crystal; system; method; remark; reaction energy from the separated reactants to the separated products [eV]; E(adsorbed products) − E(separated reactants) [eV]
hydroxylated m-HfO₂(-111) with 2.3 terminal and 2.3 bridging OH/nm²; etch step *Hf + *OH + HCl(g) → *Hf-Cl + H2O(g) (HCl turning OH into H2O), simulation cell with a 1.31 nm² cross-section parallel to the surface; HSE06-D3(BJ)//r2SCAN+rVV10; "not checked against measurements; other bonds change too"; 1.52; -1.43